First-principles data

Stillinger-Weber (force field) gives wurtzite cadmium monosulfide (space group P6₃mc) (-0.8% biaxial strain in the (0001) plane) a lowest optical phonon frequency at Γ (imaginary shown as negative) of 96.80 cm^-1.